Compound; Space group; Method; Remark; Mixing energy relative to Y₂CSe and La₂CSe in the R3̄m structure [meV/atom]
Y₂La₄C₃Se₃; C2/m, #12; HSEsol; doubtful: it includes the strain energy of another functional's geometry; 29.35